DFT results

## amorphous Si3N4 with 4.3 NH2 and 4.3 NH per nm², carrying the product of N-H* + Ru(acac)2(CO)2 → N-Ru(acac)(CO)2* + Hacac, reaction Ru(acac)(CO)2* + H2 → RuH(CO)2* + Hacac, 2.33 nm² cell
optB88-vdW//r2SCAN+rVV10 results
remark: not checked against measurements; its edge-sharing tetrahedra may be unusually reactive; one patch of a glass that a learned potential made; the precursor's own reaction is doubtful; the slab has a lower form
activation barrier (from the adsorbed state): 0.97 eV
transition-state energy (relative to the separated reactants): 0.63 eV
reaction energy (from the separated reactants to the adsorbed products): 0.07 eV
reaction energy (from the separated reactants to the separated products): 0.49 eV
desorption energy of the gaseous product: 0.42 eV

## amorphous WO3 with 4.1 OH per nm² (a model of tungsten's native oxide), carrying the product of O-H* + Ru(EtCp)(NC4H4) → O-Ru(EtCp)* + pyrrole, reaction Ru(EtCp)* + H2 → RuH* + EtCpH, 1.46 nm² cell
HSE06-D3(BJ)//r2SCAN+rVV10 results
remark: not checked against measurements; a lower path may exist; includes a rearrangement of the surface; one patch of a glass that a learned potential made; the reference surface relaxed to a lower form
activation barrier (from the adsorbed state): 1.51 eV

## TiN(111):F (one F in each N site of the next layer to grow), tetrakis(ethylmethylamido)hafnium adsorbed, 0.93 nm² cell
r2SCAN+rVV10 results
remark: crowded by its periodic images
change in the cell's dipole moment on adsorption (positive if its positive end points outward): 0.04 e Å
change in work function on adsorption: -0.08 eV
zero-point correction to the adsorption energy: 0.02 eV
harmonic entropy of adsorption (250 °C, 1 bar): -221 J/(mol K)

## clean Co(0001), (1,3-cyclohexadiene)(p-cymene)ruthenium adsorbed, 1.47 nm² cell
transition-state theory on optB88-vdW//r2SCAN+rVV10 results
remark: not checked against measurements; a lower, reacted state exists
Arrhenius activation energy of molecular desorption (250 °C): 1.23 eV
log10 of the rate constant of molecular desorption in s⁻¹ (150 °C): 4.2
log10 of the rate constant of molecular desorption in s⁻¹ (250 °C): 7.0
log10 of the rate constant of molecular desorption in s⁻¹ (350 °C): 8.9
log10 of the rate constant of molecular desorption in s⁻¹ (450 °C): 10.2

## bare C54-TiSi2(001), (2,4-dimethylpentadienyl)(ethylcyclopentadienyl)ruthenium adsorbed, 1.57 nm² cell, gas at 10 Pa
transition-state theory on rev-vdW-DF2//r2SCAN+rVV10 results
remark: not checked against measurements; its electronic state is in doubt; the adsorbed molecule has a nearly broken bond; the slab has a lower form
log10 of the equilibrium fractional coverage by the intact molecule, ignoring reactions (250 °C): 0.0

## amorphous SiO2 with 4.1×10¹⁴ OH/cm², reaction O-[C3H9Si]* + Ni(dmap)2 → O-Ni(dmap)* + [C3H9Si]dmap (Ni(dmap)2 = bis(1-dimethylamino-2-propoxo)nickel) at a full inhibitor layer of (dimethylamino)trimethylsilane (bound by SiMe3(NMe2) + H* → SiC3H9* + C2H7N; 2.8 per nm²), less one molecule per cell,, 1.45 nm² cell, gas at 10 Pa
transition-state theory on HSE06-D3(BJ)//r2SCAN+rVV10 results
remark: not checked against measurements; its electronic state is in doubt; one patch of a glass that a learned potential made; the slab has a lower form; with estimated vibrations
log10 of the net rate per site in s⁻¹, ignoring competing reactions (150 °C): -29.8
log10 of the net rate per site in s⁻¹, ignoring competing reactions (250 °C): -25.1
log10 of the net rate per site in s⁻¹, ignoring competing reactions (350 °C): -21.9

## clean Ru(0001), bis(ethylcyclopentadienyl)ruthenium adsorbed on a full inhibitor layer of butyl(dimethylamino)dimethylsilane (bound by SiMe2(nBu)(NMe2) → SiC8H20N* + ½ H2; 1.9 per nm²), 1.57 nm² cell
r2SCAN+rVV10 results
shortest distance from the molecule's H to an inhibitor's H: 2.09 Å
height of the precursor's Ru above the undisturbed layer's top heavy atom: 0.4 Å
net Bader charge of the adsorbed molecule: 0.00 e

## amorphous HfO2 with 6.7×10¹⁴ OH/cm², reaction [C4H10O3Si]H* + Hf(NMe2)4 → [C4H10O3Si]Hf(NMe2)3* + HNMe2 (Hf(NMe2)4 = tetrakis(dimethylamido)hafnium) at a full inhibitor layer of butyltrihydroxysilane (bound by Si(nBu)(OH)3 + OH* → SiC4H11O3* + H2O; 4.2 per nm²), 1.19 nm² cell
optB88-vdW//r2SCAN+rVV10 results
remark: not checked against measurements; one patch of a glass that a learned potential made; the reference layer relaxed to a lower form
transition-state energy (relative to the separated reactants): -0.76 eV
activation barrier (from the adsorbed state): 0.24 eV
reaction energy (from the separated reactants to the adsorbed products): -1.40 eV
reaction energy (from the separated reactants to the separated products): -1.08 eV

## AlN(0001), with NH2 on three in four of the top Al atoms and NH3 on the rest, carrying the product of N-H* + Ru(EtCp)(NC4H4) → N-Ru(EtCp)* + pyrrole, H2 adsorbed, 1.00 nm² cell
r2SCAN+rVV10 results
remark: not checked against measurements; the polar slab has an unscreened field; the precursor's own reaction is doubtful
molecular adsorption energy (negative if bound): -0.08 eV

## bare W(110), H2O adsorbed on a full inhibitor layer of methanethiol (bound by MeSH → CH3S* + ½ H2; 8.1 per nm²), 1.48 nm² cell
r2SCAN+rVV10 results
remark: this method missed its lab check on layers' densities and losses
molecular adsorption energy (negative if bound): -0.34 eV

## disordered RuO2 layer on Ru(0001), with 3.8 OH per nm² (a model of ruthenium's native oxide), reaction RuCp2 → C10H9Ru* + H* (by C-H scission; RuCp2 = bis(cyclopentadienyl)ruthenium), 1.57 nm² cell, gas at 10 Pa
transition-state theory on optB88-vdW//r2SCAN+rVV10 results
remark: r2SCAN+rVV10 missed its lab check on sticking probabilities; a higher saddle may lie on the way; a lower path may exist; its electronic state is in doubt; one patch of a glass that a learned potential made; with estimated vibrations
log10 of the rate constant of the reaction from the adsorbed state in s⁻¹ (250 °C): -6.1

## hydroxylated w-ZnO(0001) with 5.6 bridging OH nm⁻², reaction Ru(tmm)(CO)3 → RuC7H6O3* (in which the surface's O-H bond parts; Ru(tmm)(CO)3 = tricarbonyl(trimethylenemethane)ruthenium) at a full inhibitor layer of (dimethylamino)trimethylsilane (bound by SiMe3(NMe2) + H* → SiC3H9* + C2H7N; 2.8 per nm²), less one molecule per cell,, 1.44 nm² cell
optB88-vdW//r2SCAN+rVV10 results
remark: not checked against measurements; the polar slab has an unscreened field
transition-state energy (relative to the separated reactants): -0.14 eV
activation barrier (from the adsorbed state): 0.86 eV